Calculations on F12 Ga1 Rb4 V1 (P3̄m1, trigonal) with PET-MAD-S 1.6 (machine-learned potential) yield a compression modulus of 21 GPa. Calculations on scandium orthotantalate (Cmmm, orthorhombic) with DFT (PBE) yield a compression modulus of 187 GPa. With PET-OMat-S (machine-learned potential), we obtain for In6N5P (P3m1) a compression modulus of 102 GPa. With MACE-MPA-0 (machine-learned potential), we obtain for Hf1 Se4 Ti1 (P2₁/m, monoclinic) a compression modulus of 57 GPa. With PBE+D3(BJ), we obtain for As1 Ga1 In1 N1 (I2₁2₁2₁, orthorhombic) a compression modulus of 86 GPa. Calculations on Ge1 Si2 (P3m1, trigonal) with DFT (PBEsol) yield a compression modulus of 85 GPa. Calculations on N6 Nb4 Ta1 Zr1 (P3m1, trigonal) with PET-OMat-S (machine-learned potential) yield a compression modulus of 263 GPa. Calculations on SnGeSi2O8 (Pmmm) with SevenNet-0 (machine-learned potential) yield a compression modulus of 236 GPa. Calculations on Al3 As2 Sb1 (P3m1, trigonal) (lattice fixed to that of Ga₃As₂Sb) with MACE-MPA-0 (machine-learned potential) yield a compression modulus of 59 GPa. Calculations on Cd5 S2 Se1 Te2 (I4̄m2, tetragonal) with Stillinger-Weber (force field) yield a compression modulus of 50 GPa. With PET-OMat-S (machine-learned potential), we obtain for Al1 Ga1 Pd8 Y2 (Cmmm, orthorhombic) a compression modulus of 127 GPa. Calculations on cubic SrVO₃ (Pm3̄m, cubic) (at 12 gigapascals) with DFT (PBE) yield a compression modulus of 233 GPa.